First-principles data

Crystal  Symmetry  Method  Result
Tl₅OCl₂F  No. 36  r2SCAN+rVV10  energy above the hull (EAH) 64 meV/atom; E_coh per atom 3.14 eV atom⁻¹; ρ_calc 8.09 g/cm3; formation energy with SOC -1.041 eV atom⁻¹
Ba₆AgN₂  No. 12  r2SCAN+rVV10  single-crystal elastic constant C46 -1.0 GPa